gaseous CCl2BrI, name: bromodichloroiodomethane | ωB97M-V//ωB97X-D3(BJ) | contribution of iodine 5p atomic orbitals to the molecular orbital that loses an electron on vertical ionization 82 % | contribution of bromine 4p atomic orbitals to the molecular orbital that loses an electron on vertical ionization 15 % | RMS radius of the vertically ionized orbital 1.9 Å